DFT results

| compound | symmetry | system | functional | remark | result |
|---|---|---|---|---|---|
| low-cristobalite SiO<sub>2</sub>(101) (single-silanol coverage: 4.9 nm⁻²) | - | band of the bend of CH bonded to two C and Ru (mixed with the C-C stretch of CH bonded to two C and Ru; the highest in wavenumber of 6 such; 2 modes per cell) at the reacting site after the step O-H* + RuCpEt(CO)2 → O-Ru(C5H5)(CO)2* + C2H6, 1.6 nm² cell | r2SCAN+rVV10 | the product may have lower forms | fraction of the band's vibrational character from the assigned motion 59 % |
| bare TiN(100) | - | surface N atom (bonded to 5 Ti, and to Hf of the adsorbate; 0.2 Å above the adsorbate-free surface's top heavy atom) beside intact adsorbed Hf(NEtMe)4, coverage 0.56 per nm² | RPBE ΔSCF on r2SCAN+rVV10 geometries | its lab check passed, but had no case like this | N 1s binding energy (referenced to the Fermi level, calibrated to one measured line) 397.28 eV; binding energy offset of the nitrogen 1s photoemission peak from the substrate's own peak 0.06 eV |
| atomic S adsorbate on the Pd(111) slab | - | 1.7 S atoms/nm², most stable site | r2SCAN+rVV10 on rescaled rev-vdW-DF2 geometries | the same calculation in rev-vdW-DF2 missed its lab check on pure metals | energy of adsorption per S atom from H<sub>2</sub>S gas with release of H<sub>2</sub> gas (negative for an exothermic process) -2.01 eV |
| Ge,Ce-codoped polar orthorhombic ZrO<sub>2</sub> (Pca2₁) with 3.12% Ge and 3.12% Ce on the cation sites | - | stress-free, one quasi-random Zr30GeCeO64 cell, uniform polarization reversal through the tetragonal structure | r2SCAN | not checked against measurements | energy barrier for polarization reversal 16.8 meV per formula unit; energy difference between the reversed and initial states at fixed dopant positions -5.2 meV per formula unit; half the switched polarization along c 45.1 μC/cm2 |
| oxidation of the Si–Ge bond in the SiGe cluster model SiH<sub>2</sub>(GeH<sub>3</sub>)-GeH<sub>3</sub> by HO<sub>2</sub>⁻ in water | - | 1 further explicit water, etchant at 1 mol/L, multistep oxidation | PBE0-D3(BJ)/SMD//B3LYP-D4 | this method missed its lab check; with so few waters the barrier may be far off; ωB97M-V's barriers for Ge and SiGe are far above those from measured etch rates | ΔG‡(25 °C, largest rise from reactants or any earlier minimum) 36.0 kJ mol⁻¹; common logarithm of the transition-state theory (TST) rate per bond per second in 1 molar etchant at 25 °C 6.5 |
| Ru | Fm-3m, no. 225 | Ir substituting for Ru at the (111) coherent twin boundary | r2SCAN | - | net atomic charge of Ir from Bader analysis, site nearest the fault plane -0.42 e; d<sub>min</sub>(Ir–X) at the site nearest the fault plane, X = any neighboring atom 2.657 Å; Q<sub>Bader</sub>(Ir), far from the fault -0.43 e; shortest bond length of Ir in the bulk-like region away from the fault 2.689 Å; relaxation volume far from the fault 0.6 Å^3 |
| c-ZrO<sub>2</sub> (100) slab in vacuum (Fm-3m, 6 cation layers) | - | with 1 H2O taken up on each face per 26 Å² cell | r2SCAN+rVV10 | not checked against measurements; the film left that phase as it relaxed, and what it became depends on the search | mean cation–anion bond length in cation layer 1 (numbered from the surface, average of the two faces) 2.114 Å; mean cation–anion bond length in cation layer 2 (numbered from the surface, average of the two faces) 2.140 Å; mean cation–anion bond length in cation layer 3 (numbered from the surface, average of the two faces) 2.146 Å |
| zinc-blende InP | F-43m | Be on In's site next to Mg on In's site, charge 0, atom: Be with 4 P at 2.16 to 2.21 Å, part of the defect | r2SCAN ΔSCF | such values missed their lab check, which had only other elements; one k-point can split like atoms by about 0.3 eV | Be 1s core-level binding energy shift relative to substitutional Be on the In site in charge state -1 0.08 eV |